Calculated properties

Compound, Theory, Remark, Schottky barrier height for electrons [eV], Schottky barrier height for holes [eV]
tetragonal TiAl (110) on top of antiperovskite K3OI (100), r2SCAN+rVV10 with HSE06 band edges, this method failed a lab check: a barrier's change between two metals on one substrate, -0.168, 2.52